We ran TM on neutral Mg on the Pt site (12-fold site) in MgPt5Sn [P4/mmm, tetragonal] (28-atom cell) and found that its mean density of states in a window of roughly ±0.4 eV centred on E_F is 0.472 states/eV per atom. When NbOBrI2 [C2, monoclinic] is calculated with PBE0, the calculated maximum bandgap in the neighbourhood of the Fermi energy is 2.522 eV and the calculated electronic gap between occupied and empty levels is 2.522 eV.